Simulation summary

According to hybrid DFT (HSE06), a slab model of the (10-10) surface of Hf2AlB6 (thickness ≈ 9 Å, indexed as {11-20} in the underlying hexagonal cell, Ti substituted for the outermost Hf) has a work function φ of 4.7 eV.
According to DFT-PBEsol, BaMgAu2Al2 (P-3m1) has a ΔE_f of -0.6 eV/atom.